Crystal, Symmetry, Method, DOS within ~0.4 eV of EF [states/eV per atom]
hexagonal W3GaC2, "P63/mmc, no. 194", AM05, 0.590
trigonal MoSn3S8, "P3m1, no. 156", mTASK, 0.175